With an optimally tuned hybrid (PBE-based), we obtain for In2MgCu2S5 (Cm, no. 8) a SR exact-exchange weight from optimal tuning of 24.8 % and a Wannier spread Ω of the orbital used for tuning of 3.66 Å².
Calculations on IrV2C (P6_3/mmc, no. 194) with r2SCAN yield a magnetic moment of 0.00 μB per atom.
With PET-MAD, by classical dynamics at 300 K, we obtain for TiGe (Pnma, no. 62) (temperature: 1600) a linear CTE at 300 K (MD, universal potential) of 12.0 ppm/°C.
With r2SCAN, we obtain for TcHg7Tl16Te16 (P1, no. 1) a maximum local moment m_max of 3.02 μB, a net magnetization of 0.00 T and a lowest energy among non-FM spin configurations, referenced to FM of -5 meV per magnetic atom.